fcc Pt(111) on top of scheelite CaWO4(112), lattice match 2 was studied in r2SCAN+rVV10 (remark: this method failed a lab check: work of separation), where its work of separation equals 0.736 J/m2.
Within r2SCAN+rVV10, cubic LaPt2(111) on top of cubic K2Se(111) (remark: this method failed a lab check: work of separation) is found to have a work of separation of 0.921 J/m2.
cubic ZnS(110) on top of rhombohedral NaHoS2(10-14) was studied in r2SCAN+rVV10, where its work of separation equals 0.752 J/m2, its shortest nearest-neighbour distance across the interface equals 2.44 angstrom and its interface dipole Δ equals 1.39 eV.
cubic LaS(100) on top of hexagonal Ti(0001) was studied in r2SCAN+rVV10, where its work of separation equals 1.97 J/m2, its shortest nearest-neighbour distance across the interface equals 2.46 angstrom and its Φ(LaS) − Φ(Ti) equals -2.67 eV.
hexagonal GaN(10-10) on top of cubic ScN(100) was studied in r2SCAN+rVV10, where its work of separation equals 1.24 J/m2, its shortest nearest-neighbour distance across the interface equals 2.09 angstrom and its interface dipole Δ equals 1.10 eV.
antifluorite Na2O(110) on top of tetragonal BaCu2O2(001), lattice match 2 was studied in r2SCAN+rVV10, where its work of separation equals 1.23 J/m2, its shortest nearest-neighbour distance across the interface equals 1.77 angstrom and its interface dipole Δ equals -0.316 eV.
cubic NaBr(100) on top of cubic CsF(100), lattice match 2 was studied in r2SCAN+rVV10, where its work of separation equals 0.208 J/m2, its shortest nearest-neighbour distance across the interface equals 2.20 angstrom and its interface dipole Δ equals 0.705 eV.
Within r2SCAN+rVV10, orthorhombic CsO(010) on top of orthorhombic Bi2O2S(110) is found to have a work of separation of 0.507 J/m2, a shortest nearest-neighbour distance across the interface of 2.29 angstrom and an interface dipole Δ of -1.13 eV.
tetragonal PdHg(101) on top of tetragonal Nb5Ge3(110) was studied in r2SCAN+rVV10, where its work of separation equals 2.82 J/m2, its shortest nearest-neighbour distance across the interface equals 2.40 angstrom and its Φ(PdHg) − Φ(Nb5Ge3) equals 0.825 eV.
monoclinic Ga4GeO8(20-1) on top of hexagonal CdSe(0001)A was studied in r2SCAN+rVV10, where its work of separation equals 0.936 J/m2, its shortest nearest-neighbour distance across the interface equals 2.25 angstrom and its interface dipole Δ equals 1.55 eV.
Within r2SCAN+rVV10, the Ni(001)/bixbyite-structured Y2O3(110) interface (remark: this method failed a lab check: a work of adhesion's change between two substrates) is found to have a work of separation of 1.66 J/m2, an adhesion work (no more than twice the surface energy of the metal) of 1.66 J/m2 and an equilibrium contact angle of 115 deg.
Within r2SCAN+rVV10, cubic BaF2(111) on top of paraelectric BaAl2O4(0001) is found to have a work of separation of 1.29 J/m2, a shortest nearest-neighbour distance across the interface of 1.79 angstrom and an interface dipole Δ of -0.426 eV.
Within r2SCAN+rVV10, Fm-3m CaS(100) on P-4m2 Ga2AsP(001) [zincblende (100)] is found to have a work of separation of 0.845 J/m2, a shortest nearest-neighbour distance across the interface of 2.51 angstrom and an interface dipole Δ of -1.44 eV.
Within r2SCAN+rVV10, fcc Pt(100) on top of cubic HfN(100), lattice match 2 is found to have a work of separation of 4.43 J/m2, a shortest nearest-neighbour distance across the interface of 2.31 angstrom and a Φ(Pt) − Φ(HfN) of 3.58 eV.
Within r2SCAN+rVV10, Fm-3m KF(100) on Fm-3m PbS(100) is found to have a work of separation of 0.278 J/m2, a shortest nearest-neighbour distance across the interface of 2.75 angstrom and an interface dipole Δ of -0.917 eV.
Within r2SCAN+rVV10, Fm-3m LiF(100) on P4/nmm LaCuOS(102), fit 2 is found to have a work of separation of 0.534 J/m2, a shortest nearest-neighbour distance across the interface of 1.95 angstrom and an interface dipole Δ of -0.323 eV.
Within r2SCAN+rVV10, tetragonal MgF2(100) on top of hexagonal WS2(0001), lattice match 2 is found to have a work of separation of 0.206 J/m2, a shortest nearest-neighbour distance across the interface of 2.96 angstrom and an interface dipole Δ of 0.0687 eV.
Y(0001) on YOF(0001) (rhombohedral oxyfluoride structure) was studied in r2SCAN+rVV10 (remark: this method failed a lab check: a work of adhesion's change between two substrates), where its work of separation equals 0.840 J/m2, its adhesion work (no more than twice the surface energy of the metal) equals 0.838 J/m2 and its equilibrium contact angle equals 108 deg.
Within r2SCAN+rVV10, Fm-3m Cu(111) on I41/amd TaBO4(110) (remark: this method failed a lab check: work of separation) is found to have a work of separation of 1.01 J/m2.
tetragonal ZrO2(100) on top of cubic GeTe(110), lattice match 2 was studied in r2SCAN+rVV10, where its work of separation equals 0.765 J/m2, its shortest nearest-neighbour distance across the interface equals 1.88 angstrom and its interface dipole Δ equals -1.57 eV.
Fd-3m TiW(111) [bcc (111)] on P-6m2 InSe(0001) was studied in r2SCAN+rVV10 (remark: this method failed a lab check: work of separation), where its work of separation equals 2.57 J/m2.
Fm-3m SrO(100) on Pnma CuSbS2(001) was studied in r2SCAN+rVV10, where its work of separation equals 0.644 J/m2, its shortest nearest-neighbour distance across the interface equals 1.96 angstrom and its interface dipole Δ equals -1.61 eV.
Within r2SCAN+rVV10, cubic Ir(110) on top of orthorhombic AlInN2(100) [wurtzite (11-20)] (remark: this method failed a lab check: work of separation) is found to have a work of separation of 2.98 J/m2.
cubic NaCl(100) on top of orthorhombic InGaN2(010) [wurtzite (10-10)] was studied in r2SCAN+rVV10, where its work of separation equals 0.527 J/m2, its shortest nearest-neighbour distance across the interface equals 2.46 angstrom and its interface dipole Δ equals -0.766 eV.